Simulation summary

- HfO₂(1̄11) (monoclinic, hydroxylated, 2.3 terminal OH nm⁻² + 2.3 bridging OH nm⁻²), O atom (bonded to C, and to Hf of the surface; one of 3 alike) of intact adsorbed dicobalt hexacarbonyl tert-butylacetylene, coverage 0.76 per nm²: PBEsol ΔSCF on r²SCAN+rVV10 geometries (remark: not checked against measurements; less sure, as electrons probably drifted into a level that the hole pulls down) core-level O 1s binding-energy shift (relative to O bonded to C in gaseous CCTBA) -0.23 eV
- a single Na adatom on Si(100)-(2×1), with one OH and one H on each dimer, and every OH on the same side of the row: r²SCAN+rVV10 (remark: this method missed its lab check on metal adatoms) adsorption energy from the free atom, in one structure with a surface group's bond to H opened 0.286 eV
- a-In–Ga–Zn–O with cation ratio In:Ga:Zn = 2:3:1, O atom (neighbours Ga at 1.85 Å (which has 4 O), Zn at 2.02 Å (4 O), Ga at 2.15 Å (6 O), In at 2.17 Å (5 O); 3.77 Å from the defect) at an O vacancy (charge +2; the missing O was bonded to 1 In, 2 Ga and 1 Zn; nearest metals In at 2.0 Å, Ga at 2.0 Å, Zn at 2.2 Å, Ga at 2.4 Å and Ga at 3.4 Å), 1 eV broadening, energy scale calibrated to ZnO's measured peak: r²SCAN with a full core hole (remark: such values missed their lab check; a learned potential made the glass; includes a lasting rearrangement of the glass) onset energy of the oxygen K-edge NEXAFS spectrum at the 0.25 Mb level 532.64 eV, O K-edge XAS centroid (528–548 eV) 538.59 eV, energy of the sole O K-edge XANES peak 534.6 eV
- one H guest atom on suspended monolayer graphene with a V_2 vacancy in which the 4 rim carbons are replaced by O: rev-vdW-DF2 on r²SCAN+rVV10 geometries (remark: barely checked against measurements) energy required to remove the atom from its most stable site to the free-atom state 2.27 eV, deepest-site binding energy relative to ½ H₂ (negative if favourable) 0.15 eV, energy of the deepest site relative to adsorption on the pristine sheet -1.32 eV
- gallium(III) phosphide (GaP) (F4̄3m), (111) facet, 18.9 Å slab, with a stepped cut in a cell of 7.71 × 7.71 Å at 60°, on one of the slab's two faces, for the Ga atom 1.60 Å below the outermost atom: r2SCAN (remark: may depend on the slab's thickness) Bader effective charge Q 0.93 e, shortest gallium-phosphorus distance 2.39 Å
- tetragonal (P42/nmc) Hf0.5Zr0.5O2 with La on 3.12% of the cation sites and P on 3.12% of the cation sites, stress-free, one quasi-random Hf15Zr15LaPO64 cell: r²SCAN+rVV10 (remark: not checked against measurements) smallest pseudocubic lattice constant 5.082 Å, length of the middle pseudocubic axis 5.088 Å, long-axis lattice parameter of the pseudocubic cell 5.206 Å
- hydroxylated α-Al₂O₃(0001) with 15.3 bridging OH per nm², reaction O-H* + (O)2SiCl2* → (O)3SiCl* + HCl (later ligand exchange; following O-H* + SiCl4 → O-SiCl3* + HCl and then O-H* + O-SiCl3* → (O)2SiCl2* + HCl; the grafted Si is bonded to two O of the surface), 1.37 nm² cell: r²SCAN+rVV10 (remark: this method missed its lab check on barriers) activation energy 0.42 eV, E_a,rev (from adsorbed products) 0.23 eV, overall ΔE‡ including the desorption step (greatest rise from any state to any that follows it) 0.67 eV
- Si₂=S• centre in place of the Si₂=N• dangling bond near the interface of Si₃N₄ on the polar faces of GaN, 2.7 Å into the amorphous Si3N4 from interface 1, the Ga face, (0001), of GaN against Si3N4: HSE06 (remark: one site in one model; this method missed its lab check) A_iso(14N) of the atom with the highest spin population, q = +1 72.2 MHz
- niobium disilicide (NbSi₂) (P6₂22), isolated [101̄0] nanowire with a diameter of 0.82 nm, made, 30 atoms per repeat, as Nb10Si20: RPBE on rescaled r²SCAN geometries (remark: its moments gain little, and may vanish with more k-points) largest atomic moment, m_max 0.14 μB, lowest site magnetic moment (largest moment taken as positive) 0.00 μB, signed sum of atomic magnetic moments in the 30-atom cell 1.04 μB
- fluorinated TiO₂ anatase (101) carrying 5.2 atop and 5.2 bridging F per square nanometre, after each of 5.2 O per square nanometre was replaced by 2 F, 1.16 nm² cell: r²SCAN+rVV10 (remark: a rebuilt layer, which a real surface needn't reach) shift of the vacuum level from the unmodified surface, relative to the potential deep in the slab 0.02 eV
- reaction of the H₂PO₄⁻ anion with MoO₂(OH)–OMoO₂OH (model compound for MoO₃) that cleaves the Mo–O linkage in water, 3 further explicit waters, etchant at 1 mol/L, a path on which the metal first binds the new group: ωB97M-V/C-PCM//B3LYP-D4 (remark: this method missed its lab check; the change with temperature is unreliable; the metal has fewer neighbors than in many solids, so may react far more easily than its film; the metal may hold too few waters; ωB97M-V's barriers on metals are below measured ones; forms with a further bridge, which can be much lower, were left out) decadic logarithm of the Eyring–Polanyi rate per bond in s⁻¹ at 80 °C with etchant at 1 mol dm⁻³ 7.6, decadic logarithm of the Eyring–Polanyi rate per bond in s⁻¹ at 160 °C with etchant at 1 mol dm⁻³ 8.6
- aqueous cleavage of the Si-N bond of SiCl(OH)2-NHSiH3 (a cluster model of nitride with leftover Cl) by H2F3⁻, 3 further explicit waters, etchant at 1 mol/L, associative path: ωB97M-V/C-PCM//B3LYP-D4 (remark: this method missed its lab check) Gibbs energy ΔG of the post-reactive complex relative to the reactants at infinite separation (25 °C) -29.3 kJ mol⁻¹